r²SCAN+rVV10 run on organosilicate glass (SiCOH) with CH3/Si = 1/3 (Si₃₀C₁₀O₅₅H₃₀ model), one triplet O2 molecule, most favorable site in one cell, center to nearest glass atom 2.93 Å before insertion, shortest contact after insertion 2.85 Å for O–H, no thermal motion (remark: the glass is a bond-switching model; the search can miss sites where the gas takes an electron or reacts) finished: highest harmonic vibrational wavenumber of the guest in the rigid glass = 1640 cm⁻¹, 2nd highest guest harmonic frequency in the frozen-host approximation = 100 cm⁻¹, harmonic wavenumber ν̃ of the 3rd highest guest mode in a rigid glass matrix = 70 cm⁻¹, 4th highest harmonic frequency from the guest-only partial Hessian = 50 cm⁻¹, 5th highest harmonic frequency from the guest-only partial Hessian = 50 cm⁻¹, 6th highest harmonic frequency from the guest-only partial Hessian = 30 cm⁻¹
r²SCAN+rVV10 run on porous organosilicate glass (SiCOH) with two methyl groups to three Si (modelled as Si27C18O45H54), one Ar atom, at one cell's lowest site, centred 2.83 Å from the nearest atom of the undisturbed glass, closest contact Ar to H 2.98 Å, at rest (remark: the glass is a bond-switching model) finished: highest harmonic vibrational wavenumber of the guest in the rigid glass = 50 cm⁻¹, 2nd highest guest harmonic frequency in the frozen-host approximation = 30 cm⁻¹, harmonic wavenumber ν̃ of the 3rd highest guest mode in a rigid glass matrix = 20 cm⁻¹
r²SCAN+rVV10 run on Nb₂O₅ (amorphous), one H2 molecule, saddle point at a single cell's diffusion bottleneck, in an Nb5O5 ring, centered 1.75 Å from the closest atom of the guest-free glass, closest contact d(H–O) = 2.12 Å (remark: a learned potential made the glass) finished: highest harmonic vibrational wavenumber of the guest in the rigid glass = 4500 cm⁻¹, 2nd highest guest harmonic frequency in the frozen-host approximation = 920 cm⁻¹, harmonic wavenumber ν̃ of the 3rd highest guest mode in a rigid glass matrix = 640 cm⁻¹, 4th highest harmonic frequency from the guest-only partial Hessian = 430 cm⁻¹, 5th highest harmonic frequency from the guest-only partial Hessian = 320 cm⁻¹
r²SCAN+rVV10 run on hydrogenated amorphous silicon nitride (SiN:H) with 20% H (modelled as Si44N62H26), one Ne atom, at one cell's bottleneck, in a ring of 9 Si and 9 N atoms, centred 1.43 Å from the nearest atom of the undisturbed glass, closest contact Ne to H 1.96 Å, at the transition state (remark: the glass is a bond-switching model) finished: highest harmonic vibrational wavenumber of the guest in the rigid glass = 350 cm⁻¹, 2nd highest guest harmonic frequency in the frozen-host approximation = 190 cm⁻¹
r²SCAN+rVV10 run on amorphous SiO2 with one OH group to six Si (modelled as Si36O75H6), one NH3 molecule, at one cell's bottleneck, in a ring of 9 Si and 9 O atoms, centred 1.73 Å from the nearest atom of the undisturbed glass, closest contact H to O 1.88 Å, at the transition state (remark: the glass is a bond-switching model) finished: 7th highest harmonic frequency from the guest-only partial Hessian = 900 cm⁻¹, 8th highest harmonic frequency from the guest-only partial Hessian = 780 cm⁻¹, 9th highest harmonic frequency from the guest-only partial Hessian = 520 cm⁻¹, 10th highest harmonic frequency from the guest-only partial Hessian = 370 cm⁻¹, 11th highest harmonic frequency from the guest-only partial Hessian = 220 cm⁻¹
r²SCAN+rVV10 run on amorphous carbon-doped silicon oxide (SiCOH) with a methyl/Si molar ratio of unity (represented by Si₂₂C₂₂O₃₃H₆₆), one HF molecule, transition-state geometry, bottleneck of one simulation cell, centered 1.59 Å from the nearest atom of the unperturbed host, shortest guest–host contact 1.98 Å (H···H) (remark: the glass is a bond-switching model) finished: highest harmonic vibrational wavenumber of the guest in the rigid glass = 3960 cm⁻¹, 2nd highest guest harmonic frequency in the frozen-host approximation = 340 cm⁻¹, harmonic wavenumber ν̃ of the 3rd highest guest mode in a rigid glass matrix = 160 cm⁻¹, 4th highest harmonic frequency from the guest-only partial Hessian = 110 cm⁻¹, 5th highest harmonic frequency from the guest-only partial Hessian = 70 cm⁻¹
r²SCAN+rVV10 run on amorphous Si4O5N2, one H2O molecule, at one cell's bottleneck, in a ring of 6 Si, 1 N and 5 O atoms, centred 1.91 Å from the nearest atom of the undisturbed glass, closest contact H to O 1.88 Å, at the transition state (remark: a learned potential made the glass; for the intact gas, which may also react with the glass) finished: highest harmonic vibrational wavenumber of the guest in the rigid glass = 3790 cm⁻¹, 2nd highest guest harmonic frequency in the frozen-host approximation = 3690 cm⁻¹, harmonic wavenumber ν̃ of the 3rd highest guest mode in a rigid glass matrix = 1600 cm⁻¹, 4th highest harmonic frequency from the guest-only partial Hessian = 740 cm⁻¹, 5th highest harmonic frequency from the guest-only partial Hessian = 600 cm⁻¹, 6th highest harmonic frequency from the guest-only partial Hessian = 380 cm⁻¹
r²SCAN+rVV10 run on a-C:H with 36 at.% H (modeled as C₉₆H₅₄), one CH4 molecule, at one cell's bottleneck, in a ring of 28 C atoms, centred 1.35 Å from the nearest atom of the undisturbed glass, closest contact H to H 1.75 Å, at the transition state (remark: the glass is a bond-switching model) finished: 7th highest harmonic frequency from the guest-only partial Hessian = 1350 cm⁻¹, 8th highest harmonic frequency from the guest-only partial Hessian = 1330 cm⁻¹, 9th highest harmonic frequency from the guest-only partial Hessian = 1320 cm⁻¹, 10th highest harmonic frequency from the guest-only partial Hessian = 590 cm⁻¹, 11th highest harmonic frequency from the guest-only partial Hessian = 460 cm⁻¹, 12th highest harmonic frequency from the guest-only partial Hessian = 440 cm⁻¹
r²SCAN+rVV10 run on normal-density amorphous SiO₂ generated by bond switching, one He atom, most favorable site in one cell, center to nearest glass atom 3.05 Å before insertion, shortest contact after insertion 3.06 Å for He–O, no thermal motion (remark: the glass is a bond-switching model) finished: highest harmonic vibrational wavenumber of the guest in the rigid glass = 90 cm⁻¹, 2nd highest guest harmonic frequency in the frozen-host approximation = 60 cm⁻¹
r²SCAN+rVV10 run on H-containing amorphous SiOCN (11 at.% H, simulated as Si₄₀O₄₀N₁₈C₁₀H₁₄), one CH4 molecule, static geometry at the minimum-energy site of one simulation cell, centre 2.79 Å from the closest atom of the guest-free glass, closest contact H···H = 2.25 Å (remark: the glass is a bond-switching model) finished: 7th highest harmonic frequency from the guest-only partial Hessian = 1330 cm⁻¹, 8th highest harmonic frequency from the guest-only partial Hessian = 1310 cm⁻¹, 9th highest harmonic frequency from the guest-only partial Hessian = 1290 cm⁻¹, 10th highest harmonic frequency from the guest-only partial Hessian = 220 cm⁻¹, 11th highest harmonic frequency from the guest-only partial Hessian = 180 cm⁻¹, 12th highest harmonic frequency from the guest-only partial Hessian = 140 cm⁻¹
r²SCAN+rVV10 run on hydrogenated a-SiCN containing 39 atom % H (Si₃₆N₂₂C₂₈H₅₄ supercell), one CO2 molecule, most favorable site in one cell, center to nearest glass atom 2.77 Å before insertion, shortest contact after insertion 2.52 Å for O–H, no thermal motion (remark: the glass is a bond-switching model; for the intact gas, which may also react with the glass) finished: highest harmonic vibrational wavenumber of the guest in the rigid glass = 2400 cm⁻¹, 2nd highest guest harmonic frequency in the frozen-host approximation = 1350 cm⁻¹, harmonic wavenumber ν̃ of the 3rd highest guest mode in a rigid glass matrix = 640 cm⁻¹, 4th highest harmonic frequency from the guest-only partial Hessian = 630 cm⁻¹, 5th highest harmonic frequency from the guest-only partial Hessian = 100 cm⁻¹, 6th highest harmonic frequency from the guest-only partial Hessian = 80 cm⁻¹
r²SCAN+rVV10 run on hydrogenated amorphous silicon carbonitride (SiCN:H) with 21% H (modelled as Si46N32C26H28), one CO2 molecule, at one cell's bottleneck, in a ring of 10 Si, 6 C and 4 N atoms, centred 1.66 Å from the nearest atom of the undisturbed glass, closest contact O to H 2.18 Å, at the transition state (remark: the glass is a bond-switching model; for the intact gas, which may also react with the glass) finished: highest harmonic vibrational wavenumber of the guest in the rigid glass = 2410 cm⁻¹, 2nd highest guest harmonic frequency in the frozen-host approximation = 1350 cm⁻¹, harmonic wavenumber ν̃ of the 3rd highest guest mode in a rigid glass matrix = 620 cm⁻¹, 4th highest harmonic frequency from the guest-only partial Hessian = 610 cm⁻¹, 5th highest harmonic frequency from the guest-only partial Hessian = 260 cm⁻¹, 6th highest harmonic frequency from the guest-only partial Hessian = 140 cm⁻¹
r²SCAN+rVV10 run on SiCO glass without hydrogen (carbon content 9 at.%, represented by Si₄₂C₁₀O₆₄), one HF molecule, most favorable site in one cell, center to nearest glass atom 2.59 Å before insertion, shortest contact after insertion 1.71 Å for H–O, no thermal motion (remark: the glass is a bond-switching model; for the intact gas, which may also react with the glass) finished: highest harmonic vibrational wavenumber of the guest in the rigid glass = 3630 cm⁻¹, 2nd highest guest harmonic frequency in the frozen-host approximation = 720 cm⁻¹, harmonic wavenumber ν̃ of the 3rd highest guest mode in a rigid glass matrix = 570 cm⁻¹, 4th highest harmonic frequency from the guest-only partial Hessian = 170 cm⁻¹, 5th highest harmonic frequency from the guest-only partial Hessian = 110 cm⁻¹, 6th highest harmonic frequency from the guest-only partial Hessian = 80 cm⁻¹
r²SCAN+rVV10 run on amorphous hydrogenated silicon with 10 at.% hydrogen content (simulated as H₁₂Si₁₀₈), one CH4 molecule, TS geometry at one supercell's bottleneck, centred 1 Å from the nearest atom of the empty host, with a closest H–Si contact of 2.10 Å (remark: a learned potential made the glass; bonds of the glass change; what the saddle joins is unconfirmed; the barrier is only a lower bound for its path; one of the path's saddles is unconfirmed, so the barrier may be too low; a lower path may be missing) finished: highest harmonic vibrational wavenumber of the guest in the rigid glass = 3120 cm⁻¹, 2nd highest guest harmonic frequency in the frozen-host approximation = 3080 cm⁻¹, harmonic wavenumber ν̃ of the 3rd highest guest mode in a rigid glass matrix = 2880 cm⁻¹, 4th highest harmonic frequency from the guest-only partial Hessian = 2040 cm⁻¹, 5th highest harmonic frequency from the guest-only partial Hessian = 1340 cm⁻¹, 6th highest harmonic frequency from the guest-only partial Hessian = 1300 cm⁻¹
r²SCAN+rVV10 run on amorphous SiBCN with 8% H (modelled as Si28B24N54C8H10), one H2O molecule, at one cell's lowest site, centred 1.89 Å from the nearest atom of the undisturbed glass, closest contact O to B 1.59 Å, at rest (remark: the glass is a bond-switching model; for the intact gas, which may also react with the glass) finished: highest harmonic vibrational wavenumber of the guest in the rigid glass = 3100 cm⁻¹, 2nd highest guest harmonic frequency in the frozen-host approximation = 2850 cm⁻¹, harmonic wavenumber ν̃ of the 3rd highest guest mode in a rigid glass matrix = 1610 cm⁻¹, 4th highest harmonic frequency from the guest-only partial Hessian = 1120 cm⁻¹, 5th highest harmonic frequency from the guest-only partial Hessian = 990 cm⁻¹, 6th highest harmonic frequency from the guest-only partial Hessian = 800 cm⁻¹
r²SCAN+rVV10 run on B/P co-doped amorphous silica (3 B and 2 P per 14 Si, Si₂₈B₆P₄O₇₅ supercell), one Cl2 molecule, most favorable site in one cell, center to nearest glass atom 2.94 Å before insertion, shortest contact after insertion 2.81 Å for Cl–O, no thermal motion (remark: the glass is a bond-switching model) finished: highest harmonic vibrational wavenumber of the guest in the rigid glass = 520 cm⁻¹, 2nd highest guest harmonic frequency in the frozen-host approximation = 150 cm⁻¹, harmonic wavenumber ν̃ of the 3rd highest guest mode in a rigid glass matrix = 130 cm⁻¹, 4th highest harmonic frequency from the guest-only partial Hessian = 110 cm⁻¹, 5th highest harmonic frequency from the guest-only partial Hessian = 90 cm⁻¹, 6th highest harmonic frequency from the guest-only partial Hessian = 80 cm⁻¹